r²SCAN predicts that the scandium platinum germanide Sc$_{2}$PtGe (space group Fm-3m) has a V/N of 18.3 Å3/atom.

r²SCAN predicts that Cr5Ga (space group P-3m1) has a bulk modulus of 108 GPa.

r2SCAN+rVV10 gives a neutral Hg vacancy in HgCdTe2 (space group P-4m2) a change in total supercell magnetisation on introducing a vacancy of 0.00 μ_B.

r2SCAN+rVV10 gives the (10-10) facet of La$_{3}$CuSiS$_{7}$ (space group P6$_{3}$) an electron affinity χ from a semilocal functional of 3.63 eV and an IE (semilocal DFT) of 5.61 eV.

r2SCAN+U gives the magnesium nickel iron oxide Mg$_{24}$Ni$_{7}$FeO$_{32}$ (space group Pm-3m) a ρ of 4.37 g/cc and a formation energy with respect to competing phases of 4 meV/atom.

r²SCAN gives the Lu-Pt compound Lu$_{3}$Pt$_{5}$ (space group P-62m) (species: O2) a negative of the reaction energy for O$_{2}$ uptake of 10.16 eV per molecule and an O$_{2}$ uptake by weight in the first reaction step of 2.1 %.

RPBE predicts that the (110) facet of copper tin arsenide CuSn$_{2}$As$_{3}$ (space group Cc) has a surface energy per unit area of 0.41 J m⁻².

r²SCAN gives the titanium palladium gallium nitride Ti$_{6}$PdGaN$_{2}$ (space group Amm2) a ΔH$_{f}$ of -1.13 eV/atom.

r²SCAN gives the (211) facet of C15 LaAl$_{2}$ a surface energy per unit area of 1.17 J m⁻².

r2SCAN+rVV10 gives a neutral Mg vacancy in Mg4Se3S (space group R3m) a change in total supercell magnetisation on introducing a vacancy of 0.00 μ_B.

r2SCAN+rVV10 predicts that the magnesium niobium bromide MgNbBr$_{6}$ (space group P-31c) has a maximum magnetic moment on an individual atom of 0.72 μ_B, a net magnetization of 0.05 T and a min(E$_{non}$-FM) − E$_{FM}$ of 2 meV per magnetic atom.

LDA predicts that the zirconium germanide Zr$_{2}$Ge (space group I4/mcm) has a ΔH$_{f}$ of -0.81 eV/atom.

HSE gives La24Ti7SbO48 (space group Cm) a ΔH$_{f}$ of -3.40 eV/atom.

r²SCAN predicts that the magnesium aluminum telluride MgAl$_{2}$Te$_{4}$ (space group I-4) has a ΔE for the lowest-energy site swap of two unlike atoms of 0.46 eV.

r²SCAN predicts that Bi5In2O12 (space group C2/m) has a V/N of 14.5 Å3/atom.

r²SCAN predicts that the V-Al compound VAl (space group Cmmm) (spin-unpolarized) has a ρ of 4.61 g/cc, a cohesive energy E$_{c}$ of 4.41 eV/atom and a density of states at the Fermi level of 0.534 per eV per atom.